Simulation summary

antipolar orthorhombic (Pbca) Hf0.5Zr0.5O2 with Ca on 6.25% of the cation sites and compensating vacancies on 3.12% of the O sites, clamped to the polar phase's (001) plane at 0% biaxial strain, in its own lowest orientation, one quasi-random Hf15Zr15Ca2O62 cell by HSE06 on r²SCAN+rVV10 geometries (remark: not checked against measurements) -> energy relative to the polar Pca21 film -11.5 meV per formula unit
intermediate of the gas-phase ligand exchange Mo(CH2CHCH2)Cp(CO)2 + Al(CH3)3 → Mo(CH3)Cp(CO)2 + Al(CH2CHCH2)(CH3)2, singlet, with both the reactant and the product bonds by PBE0-D3(BJ)//ωB97X-D3(BJ) (remark: not checked against measurements) -> enthalpy at 298 K relative to the separated reactants 65.1 kJ/mol
SiCl4* → SiCl3* + Cl* on Br-precovered, Si-terminated tetragonal WSi2(112) (6.4 Br/nm²), in-plane cell area 1.24 nm² by rev-vdW-DF2 (remark: the layer has a lower arrangement that the search missed; the surface itself rearranges; counts from the reactant's rearranged layer; the top may be too high, as its layer is in a higher form than the reactant's) -> Cl-Si distance in the transition state (breaking bond) 2.14 Å, magnitude of the transition state's imaginary frequency (rigid slab) 78 cm-1, net Bader charge on the adsorbate in the transition state -0.34 e, zero-point correction to the forward barrier -0.02 eV
PH3 adsorbed on bare Si(111), with adatoms and rest atoms (2×2), coverage 0.65 per nm², intact by r²SCAN+rVV10 (remark: this method missed its lab check; the gap nearly closes, so it's sensitive to the cell and method) -> adsorption energy (negative if bound) -0.61 eV
Pt_6 cluster on monolayer MoTe2, most stable three-dimensional or standing geometry by r²SCAN+rVV10 (remark: the program warned about an electronic state) -> shortest Pt-Pt distance within the cluster 2.50 Å, shortest distance to a surface Te atom 2.50 Å, net Bader charge on the cluster -1.35 e, net Hirshfeld spin moment on the cluster 0.1 μB, adhesion energy against the free cluster frozen in this shape (positive if bound) 6.94 eV
bixbyite In2O3, N–Zr defect pair (N_O–Zr_In), charge 0, C1 symmetry, local vibrational mode: the only one by HSE06 at r²SCAN's lattice (remark: its lab check passed, but had no case like this) -> harmonic wavenumber 711 cm-1
ferroelectric orthorhombic (Pca2_1) Hf0.5Zr0.5O2(001) sandwiched between short-circuited Si-terminated CoSi2(001) electrodes, 8 cation planes thick, ordered alloy, fluorite-type CoSi2 strained to fit the film, abrupt single-domain model, polarization counted from cubic fluorite, with 1/2 O removed and 1/2 N added for each outermost cation at its top interface, polarized away from the top interface by RPBE on r²SCAN+rVV10 geometries (remark: not checked against measurements; the electrode is strained by up to 5.1%) -> shift of the top interface's electron barrier from the stoichiometric interface's -0.02 eV
corundum (Al2O3), interstitial Ir atom, charge 0, spin 1/2, about C1 symmetry, nucleus: Al with 5 O at 1.80 to 2.02 Å, 2.4 Å from the atom with the most spin by DD-PBE0 on HSE06 geometries (remark: this charge is never the stable one; the isotropic part lacks core polarization) -> isotropic ²⁷Al hyperfine coupling a -22.4 MHz, axial ²⁷Al hyperfine coupling b (A∥ = a + 2b) -0.53 MHz
otherwise hydrogen-terminated diamond (110), reaction BH2* → BH* + H* (decomposition of an adsorbed fragment; the group's H moves to a surface C atom that is bonded to its site) at two bonded surface atoms (C-BH2 and bare C), in-plane supercell area of 1.07 nm² by RPBE//r²SCAN+rVV10 (remark: not checked against measurements; other bonds change too; the surface rearranged as it relaxed) -> reaction energy 0.26 eV
reaction hfac* → CF3C(O)CC(CF3)O* + H* on Al/Cu-terminated θ-CuAl2(101), hfac: hexafluoroacetylacetonate by harmonic transition-state theory on optB88-vdW//rev-vdW-DF2 (remark: the same calculation in rev-vdW-DF2 missed its lab check on barriers; the surface itself rearranges) -> log10 of the forward rate constant in s⁻¹ (200 °C) -2.5, log10 of the forward rate constant in s⁻¹ (300 °C) 0.2, log10 of the forward rate constant in s⁻¹ (400 °C) 2.2, log10 of the backward rate constant in s⁻¹ (300 °C, per site at unit coverages) 2.2
(101)-oriented α-cristobalite SiO2 with a single-silanol surface concentration of 4.9 × 10¹⁴ cm⁻², O atom (in ClCrO2; bonded to Cr; accepting an H bond from O; one of 2 alike) of the adsorbed product of the step O-H* + CrO2Cl2 → O-CrO2Cl* + HCl, θ = 0.61 nm⁻² by r²SCAN+rVV10 (remark: the product may have lower forms) -> bond length O-Cr 1.58 Å, hydrogen-bond length from H to its acceptor (accepted from O) 2.05 Å, height above the adsorbate-free surface's top heavy atom 1.4 Å
an N dangling bond (backed by two Si) near the interface of Si3N4 on GaN(1-100), 1.5 Å into the amorphous Si3N4 from interface 1, Fermi level at the VBM of GaN, against H2 molecules by HSE06 (remark: one site in one model; not checked against measurements) -> formation energy from the H-passivated site (charge +1) 0.35 eV, formation energy from the H-passivated site (charge 0) 2.01 eV, formation energy from the H-passivated site (charge -1) 4.37 eV
adatom of Al on free-standing puckered monolayer SnSe by rev-vdW-DF2 -> most stable charge with Fermi level in mid gap 1 e
trigonal LiNbO3, B atom occupying a Nb lattice site by G0W0@r²SCAN + r²SCAN relaxation energies (remark: the carriers may be the host's own; a charge may not be stable; the host's gap is unsure; the carriers probably lie mostly on the host's atoms; a doubtful quasiparticle; not converged with the cell's size; not checked against measurements) -> transition level above valence band (+4/+3) 0.23 eV
ferroelectric LiTaO3 (No. 161), Nb atom occupying a Li lattice site by DD-RSH-CAM -> distance from the Nb atom to its nearest neighbour, O (charge +1) 2.17 Å, displacement of the Nb atom from the lattice site (charge +1) 0.23 Å, distance from the Nb atom to its nearest neighbour, O (charge 0) 2.18 Å, displacement of the Nb atom from the lattice site (charge 0) 0.38 Å, distance from the Nb atom to its nearest neighbour, O (charge -2) 2.19 Å, displacement of the Nb atom from the lattice site (charge -2) 0.42 Å
bare Pt(111) surface, F atom (in ClF; bonded to Cl) of reacted ClF3 (split into ClF (on Pt) and 2 × F (on Pt)), θ = 0.94 nm⁻² by r²SCAN ΔSCF on r²SCAN+rVV10 geometries (remark: not checked against measurements; other products may be lower) -> core-level F 1s binding-energy shift (relative to F bonded to Cl in gaseous ClF3, a mean over 3 such atoms, after adding the adsorbate-free surface's work function) -4.26 eV, initial-state part of the F 1s shift (relative to F bonded to Cl in gaseous ClF3, a mean over 3 such atoms, after adding the adsorbate-free surface's work function) -0.42 eV, final-state (screening) part of the F 1s shift (relative to F bonded to Cl in gaseous ClF3, a mean over 3 such atoms, after adding the adsorbate-free surface's work function) -3.84 eV
tetragonal HfSiO4 (No. 141), Ti–vacancy defect pair (Ti_Hf–Va_O), charge -2, spin 1, about Cs symmetry, nucleus: Hf with 7 O at 2.07 to 2.27 Å, 3.28 Å from the atom with the most spin by r²SCAN on HSE06 geometries -> net spin on the atom (in its Voronoi cell) 0.092 electrons
reaction Co(acac)2* → Co(CH3C(O)CHC(CH2)O)(acac)* + H* on Si-terminated CoSi2(111) precovered with 4.0 CH3 per nm², 1.49 nm² cell, acac: acetylacetonate by harmonic transition-state theory on RPBE//rev-vdW-DF2 (remark: the surface itself rearranges; may be too fast, as any rise to the separated fragments isn't counted) -> log10 of the reaction probability per collision from the gas (300 °C, if the layer doesn't block it) -22.6
reaction Ir(hfac)(CO)2(g) + 5/4 N2H4(g) → Ir(s) + CF3CHO(g) + 2 HCN(g) + 3 CO(g) + 1/4 N2(g) + 3 HF(g), hfac: hexafluoroacetylacetonate by RPBE//rev-vdW-DF2 (remark: this method missed its lab check, putting depositions too far uphill) -> electronic reaction energy 2.18 eV, reaction free energy with each gas at 1 bar (200 °C) -3.72 eV, reaction free energy with each gas at 1 bar (300 °C) -4.82 eV, reaction free energy with each gas at 1 bar (400 °C) -5.91 eV
zinc-blende InP (F-43m), P on In's site next to Sn on In's site, charge +1, Cs symmetry, local vibrational mode: the 2nd highest of 11 by r²SCAN -> harmonic wavenumber 399 cm-1, harmonic wavenumber (64-site cell, one k-point) 397 cm-1
OH⁻/N(CH3)4⁺ etching of the Si-H bond of SiF3-H in water, 3 additional explicit water molecules, 1 M preassociated etchant, alternative associative pathway, not the lowest path found by ωB97M-V/C-PCM//B3LYP-D4 (remark: this method missed its lab check; rough, as a constrained structure stands in for a saddle) -> Gibbs energy barrier at 25 °C (largest rise from the reactants or any minimum reached first) 115.7 kJ/mol
fluorinated ZnO(10-10) (wurtzite) with F at 11.9 per nm², surface F atom (bonded to 3 Zn; 3.0 Å below the adsorbate-free surface's top heavy atom) beside reacted HF (split into F (on Zn) and H (on O)), θ = 0.75 nm⁻² by r²SCAN ΔSCF on r²SCAN+rVV10 geometries (remark: its lab check passed, but had no case like this; the surface is metastable, as it has a lower form; other products may be lower) -> core-level F 1s binding energy (from the vacuum level of the adsorbate-free surface, calibrated to one measured line) 691.49 eV
the reaction Rh(cod)(Cp)* → Rh(cod)* + (Cp)* on Rh(111) precovered with 7.6 O per nm², 1.57 nm² cell, cod: 1,5-cyclooctadiene by optB88-vdW//rev-vdW-DF2 (remark: the same calculation in rev-vdW-DF2 missed its lab check on clean surfaces' barriers; the layer has a lower arrangement that the search missed; the search may have missed a lower arrangement of the layer; the path may rise further; any barrier to entering the layer is left out; only an estimate, as no saddle converged) -> energy of the transition state relative to the gas-phase reactant -0.76 eV
Si2N2O (amorphous, surface groups per nm²: 1.7 NH2, 3.4 OH, 3.4 NH), etch step (*NH)2(*O)SiF + H2O(g) → (*NH)2SiF(OH) + *OH (H2O breaking the Si-O back bond), Si–F = 1.59 Å, Si–O = 1.64 Å and Si–N = 1.69/1.71 Å at the reacting Si before scission of its 1.64 Å bond, 1.18 nm² supercell by r²SCAN+rVV10 (remark: its edge-sharing tetrahedra may be unusually reactive; one patch of a glass that a learned potential made; one site of one small amorphous model; the surface is metastable, as it has a lower form) -> length of the new Si-O bond in the product 1.62 Å, length of the new O-H bond in the product 0.99 Å